Calculated properties

Sc$_5$PS$_5$ in C2/m by r²SCAN => plasma frequency ω$_p$ 3.67 eV, square root of the mean-square Fermi velocity 5.72 ×10⁵ m/s, ρ$_0$ × λ 21.8 ×10⁻¹⁶ Ω m², min. plasma freq. 3.12 eV, max. plasma freq. 4.02 eV, product of resistivity and electron mean free path along the most favourable axis 18.7 ×10⁻¹⁶ Ω m²
Ba$_5$Ta$_2$O$_{10}$ in Cmc2$_1$ by r²SCAN => crystal density 6.88 g cm⁻³
W$_5$Sb$_4$ in I4/m, 121Sb nuclear gamma resonance (NGR) spectrum by r²SCAN => Sb Mössbauer isomer shift with respect to InSb 0.98 mm/s, Mössbauer quadrupole coupling of antimony 8.23 mm/s, V$_{zz}$ at the Sb nucleus -18.8 ×10²¹ V/m², η of the EFG at Sb 0.76
BiNiO$_3$ in R3 by r2SCAN+U => B/G ratio 2.27, speed of longitudinal sound waves 5.05 km/s, shear wave velocity 2.66 km/s, average speed of sound 2.98 km/s, Debye temperature (Θ$_D$) 384 K, glass limit of κ$_{lat}$ 1.1 W/mK